First-principles data

Task: estimate the r2SCAN meta-GGA result for Cu₄TlSe₃ (space group P4/mmm).
Answer: reflection dip wavelength λ_dip 510 nm and dip reflectance 29 %

Task: estimate the r2SCAN meta-GGA result for TaZr₂Sc₃N₆ (space group C2/m).
Answer: reflection dip wavelength λ_dip 410 nm and dip reflectance 10 %

Q: What does r2SCAN meta-GGA give for In₄ZnAg₃Sr₂ (space group P4̄m2)?
A: The reflection dip wavelength λ_dip is 420 nm and the dip reflectance is 41 %.

Q: What does r2SCAN meta-GGA give for Ru₅Sc₄Y (space group P4/mmm)?
A: The reflection dip wavelength λ_dip is 660 nm and the dip reflectance is 33 %.

Task: estimate the r2SCAN meta-GGA result for Sc6NiP2 (space group P-62m).
Answer: reflection dip wavelength λ_dip 560 nm and dip reflectance 37 %

Q: What does r²SCAN+rVV10 give for Pd₂Ba₆HBr₃ (space group C2/m)?
A: The reflection dip wavelength λ_dip is 420 nm and the dip reflectance is 12 %.

Task: estimate the r2SCAN meta-GGA result for Mg2CoSi2 (space group C2/m).
Answer: reflection dip wavelength λ_dip 670 nm and dip reflectance 47 %

Task: estimate the r2SCAN meta-GGA result for Al₅Ni₄Co (space group P4/mmm).
Answer: reflection dip wavelength λ_dip 570 nm and dip reflectance 35 %

Q: What does r2SCAN meta-GGA give for Remeika phase Sn₁₃Rh₄Sm₃?
A: The reflection dip wavelength λ_dip is 600 nm and the dip reflectance is 58 %.

Task: estimate the r2SCAN meta-GGA result for Au₂Pd₃Ti₂ (space group C2/m).
Answer: reflection dip wavelength λ_dip 480 nm and dip reflectance 51 %

Task: estimate the r2SCAN meta-GGA result for Pd₃V (space group Pm3̄m).
Answer: reflection dip wavelength λ_dip 440 nm and dip reflectance 55 %

Task: estimate the r2SCAN meta-GGA result for Mg4Pt15Al (space group P4/mmm).
Answer: reflection dip wavelength λ_dip 650 nm and dip reflectance 61 %

Q: What does r²SCAN+rVV10 give for AuPtPdTe₄ (space group Imma)?
A: The reflection dip wavelength λ_dip is 570 nm and the dip reflectance is 46 %.

Q: What does r2SCAN meta-GGA give for NiPtAl2 (space group P4/mmm)?
A: The reflection dip wavelength λ_dip is 600 nm and the dip reflectance is 39 %.

Q: What does r2SCAN meta-GGA give for GaPt₃Sr₄ (space group Pmm2)?
A: The reflection dip wavelength λ_dip is 410 nm and the dip reflectance is 39 %.

Task: estimate the r2SCAN meta-GGA result for Pd2ZrGe (space group Cmcm).
Answer: reflection dip wavelength λ_dip 410 nm and dip reflectance 46 %